DFT results

[r2SCAN + spin-orbit coupling] MgB7 (Imma), holes: Seebeck coefficient at 900 K (doping 1e+18 per cm³) = 748 μV/K, Seebeck coefficient at 900 K (doping 1e+19 per cm³) = 550 μV/K, Seebeck coefficient at 900 K (doping 1e+20 per cm³) = 353 μV/K, Seebeck coefficient at 900 K (doping 1e+21 per cm³) = 164 μV/K
[r2SCAN + spin-orbit coupling] scheelite-type NaTcO4 (I41/a), electrons: Seebeck coefficient at 900 K (doping 1e+18 per cm³) = -765 μV/K, Seebeck coefficient at 900 K (doping 1e+19 per cm³) = -567 μV/K, Seebeck coefficient at 900 K (doping 1e+20 per cm³) = -370 μV/K, Seebeck coefficient at 900 K (doping 1e+21 per cm³) = -180 μV/K